First-principles data

Formula	Symmetry	Functional	ΔE$_{f}$ [eV atom⁻¹]
cubic Laves phase LuCo$_{2}$	-	r2SCAN	-0.19
tetragonal CoNi$_{2}$Cu	P4/mmm	r2SCAN	0.07
Co2GaAs	Pmm2	r2SCAN	-0.12
TlIn2I3	P-3m1	r2SCAN+rVV10	-0.55
hexagonal Be$_{9}$O$_{6}$N$_{2}$	P6$_{3}$/mmc	PBEsol	-2.29
orthorhombic Zn$_{2}$NF (zinc nitride fluoride)	Pna2$_{1}$	r2SCAN	-1.01
tetragonal TiTa$_{2}$O$_{6}$	P4$_{2}$/mnm	r2SCAN	-3.04
orthorhombic K$_{2}$LiSi$_{4}$As$_{5}$Te$_{2}$	Cmc2$_{1}$	LDA	-0.33
tetragonal La$_{4}$BiO$_{4}$I	P4/mmm	HSE06	-2.93
cubic YMg$_{3}$Pd$_{4}$GeSb$_{3}$	P$\bar{4}$3m	r2SCAN+rVV10	-0.70
monoclinic Bi$_{4}$MoTeO$_{12}$	P2$_{1}$	r2SCAN	-1.48
cubic CoNiBe$_{2}$	Fm$\bar{3}$m	PBEsol	-0.43
orthorhombic Cd$_{2}$AsI	Pmc2$_{1}$	HSE06+D3	-0.28
cubic Ba$_{3}$Gd$_{2}$W$_{2}$O$_{12}$	Pn$\bar{3}$m	HSE06	-2.88
NbMoO4	P-421m	r2SCAN+U	-2.59
orthorhombic Zn$_{2}$SbAs	P2$_{1}$2$_{1}$2$_{1}$	r2SCAN+rVV10	-0.10